DFT results

HSE06 gives Sr2NbN3 (0 0 1) [C2/c] (d_slab = 6.2 Å) a surface energy σ of 0.91 J m-2.
HSE06 predicts that a Cd_Al center (12-fold site) in CoAg2Al2 [I4mm] (1 out of 10) has an average DOS within approximately ±0.4 eV of the Fermi level of 0.241 states/eV per atom, a DOS spin polarization near E_F of -18.27 % and a largest single-site spin moment (m_max) of 1.740 Bohr magnetons.
r²SCAN+rVV10 predicts that a neutral Ni_Ti center in BaTiNiAs2 [I-4m2] (25-site supercell, all Δμ = 0 relative to the elemental phases) has an energy of formation of 2.03 eV.
r2SCAN gives Cu2AlBS4 (1 0 0) [I-4] (d_slab = 10.1 Å) an IP of 5.78 eV.